DFT results

Sr3CaMn2O5S2 (space group I-4m2)
functional: r²SCAN
electrons per atom (filled shells, Mn 3d): 5.0
band centre from the valence band top (filled shells, Mn 3d): -2.94 eV
electrons per atom (filled shells, O 2p): 5.2
band centre from the valence band top (filled shells, O 2p): -3.32 eV
electrons per atom (filled shells, S 3p): 5.4
band centre from the valence band top (filled shells, S 3p): -1.99 eV

ScNbIr2Sb2 (space group Pmn21)
functional: r²SCAN
electrons per atom (filled shells, Sc 3d): 1.9
band centre from the valence band top (filled shells, Sc 3d): -2.15 eV
electrons per atom (filled shells, Nb 4d): 4.1
band centre from the valence band top (filled shells, Nb 4d): -2.83 eV
electrons per atom (filled shells, Ir 5d): 8.1
band centre from the valence band top (filled shells, Ir 5d): -3.23 eV